DFT results

formula, space group, functional, result
RbReO4, I41/a, G0W0 with the Bethe-Salpeter equation (from r2SCAN), calculated G0W0+BSE optical gap 4.45 eV; lowest direct excitonic transition energy from G₀W₀ and the Bethe–Salpeter equation 4.45 eV; calculated exciton binding energy E_b accounted for in the optical band gap 2.98 eV
Ca4CoO5, R-3m, r2SCAN+U+rVV10, largest atom-resolved magnetic moment 2.64 Bohr magnetons; saturation magnetization 0.00 T; energy by which FM order is favored over the best competing order -23 meV per magnetic atom